Sc2WCoOs4B2 (P4/mbm)
functional: PBEsol, at 300 K with vibrations
mean atomic volume at T = 300 K from the PBEsol functional with lattice vibrations: 13.04 A^3/atom